Calculated properties

When monoclinic Ca2BiIrO6 (space group P2_1/c) is calculated with r²SCAN, the shortest Ir–O bond length is 1.97 Å, the shortest Bi–O bond length is 2.28 Å and the shortest Ca–O bond length is 2.33 Å. We ran r2SCAN+U on tetragonal La2MnAlO6 (space group P4/mmm) and found that its shortest Al–O bond length is 1.85 Å, its shortest Mn–O bond length is 1.92 Å and its shortest La–O bond length is 2.70 Å. When RbRhNp2S4 (space group Cmcm) is calculated with r²SCAN, the shortest Rh–S bond length is 2.33 Å, the shortest Np–S bond length is 2.73 Å and the shortest Rb–S bond length is 3.21 Å. We ran r²SCAN on LiAc2IrO6 (space group R-3) and found that its shortest Ir–O bond length is 1.96 Å, its shortest Li–O bond length is 2.07 Å and its shortest Ac–O bond length is 2.57 Å. We ran r²SCAN on hexagonal PrVGe3 (space group P6_3/mmc) and found that its minimum Ge–Ge interatomic distance is 2.55 Å, its shortest V–Ge bond length is 2.57 Å and its shortest Pr–Ge bond length is 3.14 Å. We ran r2SCAN+rVV10 on monoclinic AgRhCl6 (space group C2/m) and found that its shortest Rh–Cl bond length is 2.31 Å and its shortest Ag–Cl bond length is 2.40 Å. We ran r²SCAN on orthorhombic Mg3Ga6Al (space group Immm) and found that its shortest Ga–Al bond length is 2.63 Å, its minimum Ga–Ga interatomic distance is 2.70 Å and its shortest Mg–Ga bond length is 2.83 Å. When VAu5 (space group Cmmm) is calculated with r²SCAN, the minimum Au–Au interatomic distance is 2.84 Å and the shortest V–Au bond length is 2.84 Å. When KTl3In2I6 (space group C2/m) is calculated with r2SCAN+rVV10, the shortest In–I bond length is 3.45 Å, the shortest K–I bond length is 3.46 Å and the shortest Tl–I bond length is 3.48 Å. When tetragonal VRh6Sb (space group P4/mmm) is calculated with r²SCAN, the minimum Rh–Rh interatomic distance is 2.64 Å, the shortest V–Rh bond length is 2.64 Å and the shortest Rh–Sb bond length is 2.72 Å. We ran r²SCAN on tetragonal YSc2Ga4 (space group I4/mmm) and found that its minimum Ga–Ga interatomic distance is 2.61 Å, its shortest Sc–Ga bond length is 2.89 Å and its shortest Y–Ga bond length is 2.96 Å. When SrAu3Al4 (space group P4/mmm) is calculated with r²SCAN, the shortest Au–Al bond length is 2.59 Å and the shortest Sr–Au bond length is 3.36 Å. When hexagonal Ti2Co3Ge (space group P6_3/mmc) is calculated with r²SCAN, the minimum Co–Co interatomic distance is 2.32 Å, the shortest Co–Ge bond length is 2.36 Å and the shortest Ti–Co bond length is 2.68 Å. We ran r²SCAN on tetragonal Ba2Cu3CmO6 (space group P4/mmm) and found that its shortest Cu–O bond length is 1.79 Å, its Cm–O nearest-neighbor distance is 2.46 Å and its shortest Ba–O bond length is 2.79 Å. When monoclinic La3Cu4Zn7 (space group C2/m) is calculated with r²SCAN, the shortest Cu–Zn bond length is 2.52 Å and the shortest La–Cu bond length is 3.00 Å. We ran r²SCAN on Ag2NiO2 (space group C2/m) and found that its shortest Ni–O bond length is 1.89 Å and its shortest Ag–O bond length is 2.44 Å. When monoclinic MgAs2 (space group P2_1/c) is calculated with r2SCAN+rVV10, the minimum As–As interatomic distance is 2.42 Å and the shortest Mg–As bond length is 2.57 Å. When orthorhombic CuPtSbS2 (space group Cmc2_1) is calculated with r²SCAN, the shortest Cu–S bond length is 2.25 Å, the shortest Pt–S bond length is 2.45 Å and the shortest Sb–S bond length is 2.46 Å. We ran r2SCAN+rVV10 on orthorhombic RuI3Cl (space group Cmcm) and found that its shortest Ru–Cl bond length is 2.35 Å and its shortest Ru–I bond length is 2.58 Å. When monoclinic Sr2CuGe (space group P2_1/m) is calculated with r²SCAN, the shortest Cu–Ge bond length is 2.49 Å and the shortest Sr–Cu bond length is 3.05 Å. We ran r2SCAN+rVV10 on PrYbSe3 (space group Cmcm) and found that its shortest Yb–Se bond length is 2.73 Å and its shortest Pr–Se bond length is 2.94 Å. When CaAgAu2 (space group Cmcm) is calculated with r²SCAN, the minimum Au–Au interatomic distance is 2.89 Å, the shortest Ca–Au bond length is 2.99 Å and the shortest Ag–Au bond length is 3.01 Å. When monoclinic C18H14N2 (space group P2_1) is calculated with r2SCAN+rVV10, the shortest H–N bond length is 1.01 Å, the shortest C–H bond length is 1.08 Å, the shortest C–N bond length is 1.33 Å and the minimum C–C interatomic distance is 1.38 Å. We ran r2SCAN+rVV10 on K3YBi2S6 (space group C2/m) and found that its shortest Y–S bond length is 2.77 Å, its shortest Bi–S bond length is 2.84 Å and its shortest K–S bond length is 3.15 Å.